## SrCu₂Se₂ (strontium copper selenide) (#164), neutral Sr vacancy, 45-atom host supercell, chemical potentials taken from the elemental phases
PBEsol+D3(BJ) results
remark: doubtful: it includes the strain energy of another functional's geometry
formation energy: 4.5 eV